| compound | space group | system | method | remark | result | observed |
|---|---|---|---|---|---|---|
| SrO | P63/mmc | (11-212) surface | r²SCAN | on (1 1 −2 12), C next to Sr, H to O and Sr | ΔE‡_diss from CH<sub>4</sub>(g) (r²SCAN) 0.37 eV; r2SCAN CH<sub>4</sub>* dissociation barrier 0.57 eV; r2SCAN transition-state energy for CH<sub>4</sub> dissociation 0.37 eV | - |
| CsLiAl<sub>2</sub>Te<sub>2</sub>S<sub>2</sub> | C2/m | - | r²SCAN+rVV10 | - | signed distance to the hull of all other phases (positive above) 71 meV per atom | - |
| Pd2Ge | Pnma | - | r²SCAN+rVV10 | - | crystallographic density D<sub>x</sub> 10.55 g/cm3; cohesive energy E<sub>c</sub> 4.84 eV per atom; total density of states (TDOS) at E<sub>F</sub> 0.192 per eV per atom | Pd2Ge (Fe2P type, P-62m): density = 10.69 g/cm³ (X-ray density) |
| NaGeSi<sub>2</sub>As<sub>3</sub> | C2/m | - | r²SCAN+rVV10 | - | volume 23 Å^3/atom | - |
| K<sub>4</sub>LiCuAs<sub>2</sub> | C2/m | - | r²SCAN | - | volume 29 Å^3/atom | - |
| TmIrGa | Pnma | - | r²SCAN | 4f moments left out | magnetic moment per atom 0.0 μB/atom | - |
| C3S | P4/ncc | - | r²SCAN+U ΔSCF, scaled to measurement | - | energy of the first 4f→5d absorption band of Ce³⁺ 3.09 eV; Ce³⁺ 5d → 4f emission band position 2.70 eV | - |
| Ca<sub>16</sub>PbSi<sub>7</sub>O<sub>32</sub> | Pm | - | PBE0 | - | volume 14 Å^3/atom | - |
| K<sub>9</sub>Sc<sub>6</sub>Sb<sub>7</sub>Se<sub>24</sub> | C2/m | v<sub>Sc</sub> (q = 0), μ_Sc at the Sc-rich limit | r²SCAN+rVV10 | - | defect formation enthalpy ΔH<sub>f</sub> 7.9 eV | - |
| Ba<sub>4</sub>CaLaFe<sub>6</sub>O<sub>16</sub> | Pmmm | - | r²SCAN+U | - | E<sub>f</sub> -2.4 eV per atom | - |
| SrMn2N4 | I422 | - | r²SCAN | - | compression modulus 71 GPa | - |
| cobalt(IV) oxide | P-3c1 | - | r²SCAN+U+rVV10 | - | theoretical band gap 1.3 eV | - |
| Na<sub>2</sub>Li<sub>3</sub>Fe<sub>5</sub>O<sub>10</sub> | Pmmn | - | r²SCAN+U+rVV10 | - | crystallographic density D<sub>x</sub> 4.37 g/cm3 | - |
| Nb<sub>3</sub>In | Pm-3n | v<sub>Nb</sub> (q = 0) | r²SCAN | - | total magnetic moment change ΔM upon vacancy formation 0.00 μ_B | - |
| CsTi<sub>2</sub>W<sub>5</sub>Si<sub>14</sub>N<sub>28</sub> | Pm | - | r²SCAN | - | compression modulus 80 GPa | - |
| LiMgZnAlS<sub>4</sub>(032) | Pc | - | r²SCAN | - | surface energy per unit area 0.6 J/m^2 | - |